## MnFeAl2 (P4/mmm), Fe 2p3/2 core level
HSE06 results
core-electron binding energy (CEBE) measured from the Fermi level: 705.27 eV

## BaPtSi (P213), Ba 3d5/2 core level
HSE06 results
core-electron binding energy (CEBE) measured from the Fermi level: 775.64 eV

## Nb5Mo (Cmmm), Mo 3d5/2 core level
HSE06 results
core-electron binding energy (CEBE) measured from the Fermi level: 225.87 eV

## hexagonal MgB2, B 1s level
HSE06 results
core-electron binding energy (CEBE) measured from the Fermi level: 186.18 eV

## MnB4 (Pnnm, no. 58), Mn 2p level, reference: ferromagnetic MnP, in space group 62
r2SCAN results
core-electron binding energy (CEBE) measured from the Fermi level: 639.23 eV
XPS chemical shift: 0.53 eV
ΔBE (initial-state contribution): 0.26 eV
final-state contribution to the CLS: 0.27 eV

## zinc-blende SnGe, Ge 3d level, reference: germanium, in space group 227
r2SCAN results
core-electron binding energy (CEBE) measured from the Fermi level: 29.14 eV
XPS chemical shift: -0.22 eV
ΔBE (initial-state contribution): 0.01 eV
final-state contribution to the CLS: -0.24 eV

## Ti3O (P-31c, no. 163), Ti 2p level, reference: titanium, in space group 194
r2SCAN results
core-electron binding energy (CEBE) measured from the Fermi level: 453.94 eV
XPS chemical shift: 0.14 eV
ΔBE (initial-state contribution): 0.09 eV
final-state contribution to the CLS: 0.05 eV

## A15-type V3Ge, V 2p level, reference: vanadium, in space group 229
r2SCAN results
core-electron binding energy (CEBE) measured from the Fermi level: 512.17 eV
XPS chemical shift: 0.07 eV
ΔBE (initial-state contribution): 0.03 eV
final-state contribution to the CLS: 0.04 eV

## hexagonal Mn5Si3 (P6_3/mcm, no. 193), Mn 2p level, reference: ferromagnetic MnP, in space group 62
r2SCAN results
core-electron binding energy (CEBE) measured from the Fermi level: 638.48 eV
XPS chemical shift: -0.22 eV
ΔBE (initial-state contribution): -0.63 eV
final-state contribution to the CLS: 0.41 eV

## Pd3Ag2As2 (C2/m, no. 12), Ag 3d level, reference: silver, in space group 225
r2SCAN results
core-electron binding energy (CEBE) measured from the Fermi level: 368.06 eV
XPS chemical shift: -0.24 eV
ΔBE (initial-state contribution): -0.42 eV
final-state contribution to the CLS: 0.17 eV

## Ca2Pt2Al (C2/c, no. 15), Al 2p level, reference: aluminium, in space group 225
r2SCAN results
core-electron binding energy (CEBE) measured from the Fermi level: 71.94 eV
XPS chemical shift: -0.76 eV
ΔBE (initial-state contribution): -0.86 eV
final-state contribution to the CLS: 0.10 eV

## Sc3Se3S (I4_132, no. 214), S 2p level, reference: 2H-TaS2, in space group 194
r2SCAN results
core-electron binding energy (CEBE) measured from the Fermi level: 162.88 eV
XPS chemical shift: 2.07 eV
ΔBE (initial-state contribution): 1.80 eV
final-state contribution to the CLS: 0.28 eV

## AlTi3N4 (Pm-3m, no. 221), Al 2p3/2 level
HSE06 results
core-electron binding energy (CEBE) measured from the Fermi level: 75.67 eV

## Hf2Si (I4/mcm), Hf 4f core level, reference: hafnium, in space group 194
r2SCAN results
core-electron binding energy (CEBE) measured from the Fermi level: 13.80 eV
XPS chemical shift: -0.40 eV
ΔBE (initial-state contribution): -0.54 eV
final-state contribution to the CLS: 0.14 eV

## A15 Nb3Ge (Pm-3n, no. 223), Nb 3d level, reference: niobium, in space group 229
r2SCAN results
core-electron binding energy (CEBE) measured from the Fermi level: 202.44 eV
XPS chemical shift: 0.14 eV
ΔBE (initial-state contribution): 0.18 eV
final-state contribution to the CLS: -0.04 eV

## β-MoB2 (R-3m, no. 166), B 1s level, reference: ZrB2, in space group 191
r2SCAN results
core-electron binding energy (CEBE) measured from the Fermi level: 188.05 eV
XPS chemical shift: 0.15 eV
ΔBE (initial-state contribution): 0.22 eV
final-state contribution to the CLS: -0.06 eV

## tetragonal BaNi2P4, Ni 2p level, reference: NiAl, in space group 221
r2SCAN results
core-electron binding energy (CEBE) measured from the Fermi level: 852.84 eV
XPS chemical shift: 0.04 eV
ΔBE (initial-state contribution): 0.15 eV
final-state contribution to the CLS: -0.10 eV

## TiRu7O16 (Immm, no. 71), Ru 3d level, reference: ruthenium, in space group 194
r2SCAN results
core-electron binding energy (CEBE) measured from the Fermi level: 280.68 eV
XPS chemical shift: 0.68 eV
ΔBE (initial-state contribution): 0.79 eV
final-state contribution to the CLS: -0.11 eV

## G-phase Zr6Co7Al16, Al 2p level, reference: aluminium, in space group 225
r2SCAN results
core-electron binding energy (CEBE) measured from the Fermi level: 71.90 eV
XPS chemical shift: -0.80 eV
ΔBE (initial-state contribution): -1.10 eV
final-state contribution to the CLS: 0.31 eV

## enargite-type Cu3SbS4, Sb 3d level, reference: antimony, in space group 166
r2SCAN results
core-electron binding energy (CEBE) measured from the Fermi level: 529.44 eV
XPS chemical shift: 1.24 eV
ΔBE (initial-state contribution): 1.15 eV
final-state contribution to the CLS: 0.09 eV

## La2RuZn (P2_1/m, no. 11), Ru 3d level, reference: ruthenium, in space group 194
r2SCAN results
core-electron binding energy (CEBE) measured from the Fermi level: 278.81 eV
XPS chemical shift: -1.19 eV
ΔBE (initial-state contribution): -1.39 eV
final-state contribution to the CLS: 0.20 eV

## In3S4 (Fd-3m, no. 227), In 3d5/2 level
HSE06 results
core-electron binding energy (CEBE) measured from the Fermi level: 442.09 eV

## RbAuUSe3 (Cmcm, no. 63), Rb 3d level, reference: rubidium, in space group 229
r2SCAN results
core-electron binding energy (CEBE) measured from the Fermi level: 110.44 eV
XPS chemical shift: -1.56 eV
ΔBE (initial-state contribution): -2.19 eV
final-state contribution to the CLS: 0.63 eV

## W7Mo (Im-3m, no. 229), W 4f level, reference: tungsten, in space group 229
r2SCAN results
core-electron binding energy (CEBE) measured from the Fermi level: 31.33 eV
XPS chemical shift: -0.07 eV
ΔBE (initial-state contribution): -0.05 eV
final-state contribution to the CLS: -0.02 eV

## Ir2Al9 (P21/c), Al 2p core level, reference: aluminium, in space group 225
r2SCAN results
core-electron binding energy (CEBE) measured from the Fermi level: 72.58 eV
XPS chemical shift: -0.12 eV
ΔBE (initial-state contribution): -0.31 eV
final-state contribution to the CLS: 0.20 eV

## Co3NiSi8 (Pm-3m, no. 221), Co 2p level, reference: CoTe2, in space group 164
r2SCAN results
core-electron binding energy (CEBE) measured from the Fermi level: 778.61 eV
XPS chemical shift: 0.55 eV
ΔBE (initial-state contribution): 0.41 eV
final-state contribution to the CLS: 0.14 eV

## Zr3O (R-3c, no. 167), O 1s level
HSE06 results
core-electron binding energy (CEBE) measured from the Fermi level: 531.18 eV

## rhombohedral AgSbTe2, Ag 3d level, reference: silver, in space group 225
r2SCAN results
core-electron binding energy (CEBE) measured from the Fermi level: 368.13 eV
XPS chemical shift: -0.17 eV
ΔBE (initial-state contribution): -0.42 eV
final-state contribution to the CLS: 0.25 eV

## antifluorite Ir2P, P 2p level, reference: CoP, in space group 62
r2SCAN results
core-electron binding energy (CEBE) measured from the Fermi level: 130.64 eV
XPS chemical shift: 1.14 eV
ΔBE (initial-state contribution): 0.59 eV
final-state contribution to the CLS: 0.55 eV

## Ti3GaC2 (P6_3/mmc, no. 194), Ti 2p level, reference: titanium, in space group 194
r2SCAN results
core-electron binding energy (CEBE) measured from the Fermi level: 453.99 eV
XPS chemical shift: 0.19 eV
ΔBE (initial-state contribution): -0.12 eV
final-state contribution to the CLS: 0.31 eV

## Zr3Cu4Si2 (P-62m, no. 189), Si 2p level, reference: silicon, in space group 227
r2SCAN results
core-electron binding energy (CEBE) measured from the Fermi level: 98.30 eV
XPS chemical shift: -0.49 eV
ΔBE (initial-state contribution): -0.18 eV
final-state contribution to the CLS: -0.30 eV

## CePt3Al2 (P6/mmm, no. 191), Pt 4f level, reference: platinum, in space group 225
r2SCAN results
core-electron binding energy (CEBE) measured from the Fermi level: 72.27 eV
XPS chemical shift: 1.20 eV
ΔBE (initial-state contribution): 0.60 eV
final-state contribution to the CLS: 0.60 eV